We ran r2SCANh on Mg4Hg3CdSi8P16 (I-4) and found that its net magnetization is 0.0 μ_B/atom.

We ran r2SCAN on Sr8Fe3N8 (C2/m) (remark: the magnetic order is undecided) and found that its net magnetization is 0.0 μ_B/atom.

We ran r2SCAN on Ni4Pb3Sn (Pmmn) and found that its net magnetization is 0.0 μ_B/atom.

When tetragonal CdIn2GeAs4 (I-42m) is calculated with r2SCAN, the net magnetization is 0.0 μ_B/atom.

When triclinic Ba24NbMo7O48 (P1) is calculated with r2SCAN (remark: the magnetic order is undecided), the net magnetization is 0.0 μ_B/atom.

When trigonal MgZn4Te5 (P3m1) is calculated with r2SCAN, the net magnetization is 0.0 μ_B/atom.

When rhombohedral LiAsO3 (R3c) is calculated with r2SCAN, the net magnetization is 0.0 μ_B/atom.

When cubic perovskite PbTiO3 is calculated with r2SCAN+rVV10, the net magnetization is 0.0 μ_B/atom.

When orthorhombic Fe5Ni3 (Cmmm) is calculated with r2SCAN, the net magnetization is 2.1 μ_B/atom. When Fe0.625Ni0.375 (alloy) is measured, the saturation moment per atom is 1.914 μB (2 K, mean moment, mainly fcc).

We ran r2SCAN on monoclinic Zr5Te (C2/m) and found that its net magnetization is 0.0 μ_B/atom.

We ran r2SCAN on orthorhombic UNiIr (Imma) and found that its net magnetization is 0.6 μ_B/atom.

When tetragonal LiCuGa2Te4 (I-4) is calculated with r2SCAN+rVV10, the net magnetization is 0.0 μ_B/atom.

We ran PBEsol on orthorhombic CaNiGe2 (Cmcm) and found that its net magnetization is 0.0 μ_B/atom.

When triclinic Ag16CuCd8Si7O32 (P1) is calculated with r2SCAN (remark: the magnetic order is undecided), the net magnetization is 0.0 μ_B/atom.

We ran r2SCAN+rVV10 on orthorhombic BiTaO4 (Pbcn) and found that its net magnetization is 0.0 μ_B/atom.

We ran r2SCAN on YbAl2Ge2 (P-3m1) and found that its net magnetization is 0.0 μ_B/atom.